crystal  case  method  r_min(Cr–Mo) measured from the solute [Å]  Bader charge of the chromium solute [e]  Hirshfeld magnetic moment of the chromium solute [μ_B]  Voronoi polyhedral volume of the Cr solute atom [Å³]
Cr at the Σ13 symmetric tilt grain boundary of bcc Mo with boundary plane (510) and tilt axis [001]  optimal segregation site, A = 0.76 nm² per solute atom  DFT (r2SCAN)  2.46  0.15  0.07  14.9